Simulation summary

cubic scandium ruthenium germanide Sc₄Ru₇Ge₆ in Im3̄m, germanium-site arsenic, 1 in 12 / vdW-DF3-opt1 / DOS within ~0.4 eV of EF: 0.737 states/eV per atom
D022 niobium trialuminide, niobium-site indium, 20% In / r2SCAN+D3(BJ)-ATM / DOS within ~0.4 eV of EF: 0.389 states/eV per atom
tetragonal Zr₄NiSn intermetallic in P4/mcc, neutral tin monovacancy, 24-atom cell / AM05 / DOS within ~0.4 eV of EF: 1.303 states/eV per atom
tetragonal Mg₃CrPt₁₂ intermetallic in P4/mmm / r2SCAN / DOS within ~0.4 eV of EF: 0.814 states/eV per atom / spin polarization P close to the Fermi level: 12.16 % / maximum site-projected spin moment: 3.115 Bohr magnetons
L12 TiPd₃, titanium-site tantalum, 1 in 8 / r2SCAN+D3(BJ) (remark: doubtful) / DOS within ~0.4 eV of EF: 0.972 states/eV per atom
hexagonal La₃HfBi₅ intermetallic in P6₃/mcm, lanthanum-site strontium, 1 in 12 / PBEsol / DOS within ~0.4 eV of EF: 0.357 states/eV per atom
rhombohedral Hf₂V₃Rh intermetallic in R3̄m, neutral vanadium-on-rhodium antisite defect, 24-atom cell / r2SCAN / DOS within ~0.4 eV of EF: 1.203 states/eV per atom
Ag3Cu5 in P4mm / r2SCAN / DOS within ~0.4 eV of EF: 0.276 states/eV per atom
orthorhombic uranium scandium sulfide UScS₃ in Cmcm / LDA / DOS within ~0.4 eV of EF: 1.426 states/eV per atom / spin polarization P close to the Fermi level: 79.56 % / maximum site-projected spin moment: 1.980 Bohr magnetons
tetragonal yttrium telluride Y₅Te in P4/mmm, tellurium-site bromine, 1 in 4 / r2SCAN+D3(BJ)-ATM / DOS within ~0.4 eV of EF: 1.258 states/eV per atom
monoclinic BaSrAu₂Sn intermetallic in C2 / r2SCAN / DOS within ~0.4 eV of EF: 0.329 states/eV per atom / energy relative to the composition-weighted average of Ba₂Au₂Sn and Sr₂Au₂Sn in their Immm forms: 10.54 meV/atom
cubic ScPt₇ intermetallic in Fm3̄m, platinum-site palladium (next to 10 Pt and 2 Sc), 1 in 28 / HISS / DOS within ~0.4 eV of EF: 0.673 states/eV per atom
orthorhombic Ca₂Ag₄Zn₃Al intermetallic in C222 / r2SCAN (remark: doubtful) / DOS within ~0.4 eV of EF: 0.397 states/eV per atom
La4Rh4InGa in C2/m / SOGGA / DOS within ~0.4 eV of EF: 0.743 states/eV per atom
La12AgAl3 in P4/mmm / HISS / DOS within ~0.4 eV of EF: 0.976 states/eV per atom
NbNi7 in P-6m2, neutral Nb-on-Ni antisite (site 3 of 3), 24-atom cell / HSE06 (remark: doubtful: the average over energy may be far from the value at the Fermi level itself, and can even change the other way) / DOS within ~0.4 eV of EF: 0.539 states/eV per atom